First-principles data

Compound & Symmetry & System & Theory & Remark & Result \\
\hline
diamond cubic silicon & - & Bi–S complex ($\mathrm{Bi_{Si}}$–$\mathrm{S_{Si}}$), charge 0, spin 1/2, about Cs symmetry, nucleus: Si with 1 S at 2.33 Å and 3 Si at 2.33 to 2.35 Å, with the most spin, mean of 2 alike & HSE06 & probably depends on the cell's size & Voronoi atomic spin population ρ 0.104 electrons; N$_s$↑ − N$_s$↓ in the atom's PAW sphere 0.004 electrons; integrated p spin density inside the atomic PAW sphere 0.034 electrons; d-projected spin magnetization within the atom's PAW sphere 0.001 electrons \\
hexagonal La2O3 & P-3m1 & Mn on La's site, charge 0, spin 2, about C1 symmetry, nucleus: La with 7 O at 2.34 to 2.98 Å, 3.91 Å from the atom with the most spin & r²SCAN on HSE06 geometries & - & Voronoi atomic spin population ρ 0.004 electrons \\
β-gallium(III) oxide & C2/m & Ge–Mg complex ($\mathrm{Ge_{Ga}}$–$\mathrm{Mg_{Ga}}$), charge +1, spin 1/2, on the Ga site with 4 O at a mean 1.84 Å and the Ga site with 6 O at a mean 2.00 Å, about C1 symmetry, nucleus: Ga with 4 O at 1.82 to 1.91 Å, 3.25 Å from the atom with the most spin & r²SCAN on HSE06 geometries & - & Voronoi atomic spin population ρ -0.004 electrons \\
β-Si3N4 & P63/m & vanadium (V, which isn't a vacancy) on Si's site, charge -1, spin 1, about Cs symmetry, nucleus: V with 4 N at 1.88 to 1.94 Å, part of the defect and with the most spin & HSE06 & - & Voronoi atomic spin population ρ 1.812 electrons; N$_s$↑ − N$_s$↓ in the atom's PAW sphere 0.013 electrons; integrated p spin density inside the atomic PAW sphere 0.012 electrons; d-projected spin magnetization within the atom's PAW sphere 1.774 electrons \\
ferroelectric orthorhombic hafnia & - & Si–O complex ($\mathrm{Si_{Hf}}$–$\mathrm{O_{i}}$), charge -1, spin 1/2, about C1 symmetry, nucleus: Si with 6 O at 1.75 to 2.00 Å, part of the defect, 1.76 Å from the atom with the most spin & r²SCAN on HSE06 geometries & this charge is never the stable one; the electron may be partly the host's own & Voronoi atomic spin population ρ -0.003 electrons \\
wurtzite gallium(III) nitride & - & Fe–Ge complex ($\mathrm{Fe_{Ga}}$–$\mathrm{Ge_{Ga}}$), charge 0, spin 2, about C1 symmetry, nucleus: Fe with 4 N at 2.02 to 2.10 Å, part of the defect and with the most spin & DD-PBE0 on HSE06 geometries & - & Voronoi atomic spin population ρ 3.601 electrons \\
zinc-blende Si$_{0.5}$Ge$_{0.5}$ & - & Nb dopant on a Si site, an ordered alloy, charge -1, spin 1, about Td symmetry, nucleus: Si with 4 Ge at 2.38 to 2.40 Å, 3.96 Å from the atom with the most spin, mean of 12 alike & r²SCAN on HSE06 geometries & - & Voronoi atomic spin population ρ 0.018 electrons \\
sinoite (disilicon dinitride oxide) & - & Mn dopant on a Si site, charge 0, spin 3/2, about C1 symmetry, nucleus: Si with 1 O at 1.62 Å and 3 N at 1.72 to 1.73 Å, 2.97 Å from the atom with the most spin & PBEsol on HSE06 geometries & - & Voronoi atomic spin population ρ 0.011 electrons \\
α-Al2O3 & R-3c & interstitial Co, charge +2, spin 3/2, about Ci symmetry, nucleus: Al with 6 O at 1.83 to 2.01 Å, 3.69 Å from the atom with the most spin, mean of 2 alike & DD-PBE0 on HSE06 geometries & - & Voronoi atomic spin population ρ 0.002 electrons \\
rock-salt magnesia & - & Hg dopant on a Mg site, charge +2, spin 1, about Oh symmetry, nucleus: Mg with 6 O at 2.05 to 2.16 Å, 3.05 Å from the atom with the most spin, mean of 12 alike & HSE06 & - & Voronoi atomic spin population ρ -0.004 electrons; integrated p spin density inside the atomic PAW sphere -0.001 electrons \\
4H-silicon carbide & P6$_3$mc & defect pair of a Ga dopant on a Si site and a vanadium dopant on a Si site, 4H polytype, charge -1, spin 1/2, on the hexagonal site of Si and the quasi-cubic site of Si, about Cs symmetry, nucleus: C with 3 Si at 1.86 to 1.88 Å and 1 V at 1.98 Å, 1.98 Å from the atom with the most spin & r²SCAN on HSE06 geometries & - & Voronoi atomic spin population ρ -0.006 electrons \\
alpha-quartz silicon dioxide & - & Zr–K complex ($\mathrm{Zr_{Si}}$–$\mathrm{K_{i}}$), charge 0, spin 1/2, about C1 symmetry, nucleus: Zr with 4 O at 1.98 to 2.03 Å, part of the defect and with the most spin & HSE06 & this charge is never the stable one & Voronoi atomic spin population ρ 0.688 electrons; N$_s$↑ − N$_s$↓ in the atom's PAW sphere 0.104 electrons; integrated p spin density inside the atomic PAW sphere -0.003 electrons; d-projected spin magnetization within the atom's PAW sphere 0.417 electrons; f-orbital spin population in the atom's PAW sphere 0.001 electrons \\